{"compound": "gas-phase CH₃OH activation by Ru(CH₂CHCH₂)₂ through oxidative addition to yield RuH(CH₂CHCH₂)₂(CH₃O)", "method": "ωB97M-V//ωB97X-D3(BJ)", "remark": "this method missed its lab check on activation energies", "activation enthalpy ΔH‡ at 298 K for the singlet pathway from isolated reactants [kJ mol⁻¹]": 30.2}